Calculated properties

La1 O10 Pd4 Y3 in Pm was studied in HSE06 (remark: doubtful: it includes the strain energy of another functional's geometry), where its La2Pd2O5–Y2Pd2O5 mixing energy (P42/m endmembers as reference) equals 6.682 meV atom⁻¹. La3YPd4O10 in Pm was studied in WC (remark: doubtful: it includes the strain energy of another functional's geometry), where its La2Pd2O5–Y2Pd2O5 mixing energy (P42/m endmembers as reference) equals 5.375 meV atom⁻¹. LaYPd2O5 in Pm was studied in SCAN+rVV10, where its La2Pd2O5–Y2Pd2O5 mixing energy (P42/m endmembers as reference) equals 9.108 meV atom⁻¹.